Computed values

GeSiN2O (space group Cc) / DFT (PBE) / computed electronic band gap 4.1 eV
rock-salt yttrium nitride (space group Fm-3m) / PBE0 / computed electronic band gap 1.8 eV; vs experiment: band gap = 1.5 eV